First-principles data

transition-state theory on optB88-vdW//r²SCAN+rVV10 (no better than guessing on published processes) run on W(110) (bare) against a-Si3N4 terminated by NH2 at 4.3 per nm² and NH at 4.3 per nm², initial uptake of tricarbonyl(cycloheptatriene)molybdenum after the inhibitor trimethoxy(propyl)silane (100 Pa; a layer with a one-molecule gap in each cell wherever it stays), precursor at 10 Pa (remark: r2SCAN+rVV10 missed its lab check on sticking probabilities; first steps on ideal surfaces, not a film's selectivity; one patch of a glass that a learned potential made; the slab has a lower form; this approach missed its lab check on selectivity) finished: log10 of the uptake rate on W(110) over that on Si3N4 (150 °C) = 12.3